First-principles data

## bare α-Al2O3(0001) slab, ordered monolayer of the amine C8H19N (R-NH2 → RNH2*, R = octyl), grafting density 2.56 molecules/nm², 1 per simulation cell
rev-vdW-DF2 results
remark: this kind of calculation missed its lab check; such changes were mostly too negative
WF shift vs. uncoated substrate (flat-band vacuum-level step): -1.83 eV

## bare m-HfO2(001) surface, ordered monolayer of the thiol C8H18S (R-SH → RS* + H*, R = octyl, H* on a surface anion), grafting density 3.79 molecules/nm², 1 per simulation cell
r2SCAN+rVV10 on rev-vdW-DF2 geometries results
remark: this kind of calculation missed its lab check; such changes were mostly too negative
WF shift vs. uncoated substrate (flat-band vacuum-level step): -1.19 eV